[hybrid DFT (HSE06)] rhombohedral CsNdTe2 (space group R-3m) (remark: 4f levels left out): calculated smallest valence-to-conduction band separation at the same k-point = 2.70 eV, bandgap calculated with spin–orbit coupling (SOC) = 1.66 eV